{"compound": "amorphous Al2O3 with 7.2 F per nm²", "system": "surface Al atom (bonded to F and 3 O; 1.6 Å below the adsorbate-free surface's top heavy atom) beside intact adsorbed ClF3, coverage 0.90 per nm²", "method": "PBEsol ΔSCF on r2SCAN+rVV10 geometries", "remark": "its lab check passed, but had no case like this; one small patch, and a learned potential made the glass; the surface is metastable, as it has a lower form; partly dissociated, with a bond stretched by over 18%; its calibration, in a metal, may not carry over; a bond of the surface opens", "Al 2p3/2 BE (vs. E_vac of the adsorbate-free surface, one-point calibration to experiment) [eV]": 80.82}